Calculated properties

cuprite Cu₂O
functional: GW (G0W0 from PBEsol)
calculated band gap: 1.30 eV
experiment: band gap = 2.2 eV (0 K)

Zn2GeSiN4 in Pc, +1.5% biaxial strain in the (010) plane
functional: r²SCAN
calculated band gap: 3.02 eV

TiRuO₄ in Pmn2₁, no. 31, -0.75% [001] uniaxial strain
functional: PBEsol
calculated band gap: 0.00 eV

HfZrTi₂O₈ in P2, no. 3
functional: r2SCAN0
calculated band gap: 5.50 eV

BaMg₂Bi₂ in P3̄m1, no. 164, +1.2% [0001] uniaxial strain
functional: GW (G0W0 from LDA)
calculated band gap: 1.12 eV

NaSb₂NbO₆ in P4mm, no. 99, pressurized to 4 GPa
functional: PBE+D3(BJ)
calculated band gap: 0.62 eV

Cu3S2Se in P-6m2, +2.4% uniaxial strain along [0001]
functional: rev-vdW-DF2
calculated band gap: 0.00 eV

ordered HgSe₀.₅Te₀.₅ in P4̄m2, no. 115, shear strain of +3.6% between the [110] and [001] directions
functional: WC
calculated band gap: 0.00 eV